Simulation summary

compound; case; functional; remark; ΔE for removal of neutral HfF to infinity (all atoms frozen) [eV]
amorphous HfO2 (6.7 OH per nm²) after substitution of F for OH at 6.7 per nm²; recoil ejection of HfF from the surface, outward normal recoil direction for the entire HfF unit, held by 2 Hf-O and 3 Hf-F bonds to the surface, Hf 1.90 Å below the uppermost atom, 1.19 nm² slab at 0 K; r2SCAN meta-GGA; "not checked against measurements; a learned potential made the glass"; 20.04